RuCl2(CO)3* → RuCl2(CO)2* + CO* on C2H5-precovered Ru(0001) (3.9 C2H5/nm²), periodic surface cell of 1.02 square nanometres by r²SCAN+rVV10//rev-vdW-DF2 (remark: the same calculation in rev-vdW-DF2 missed its lab check on clean surfaces' barriers) => E_TS − E_IS, with the adsorbed reactant as initial state 0.36 eV, transition-state energy referenced to the vapour-phase reactant -4.37 eV, transition-state destabilisation relative to the clean surface, both energies referenced to the gas (positive = less stable) 0.85 eV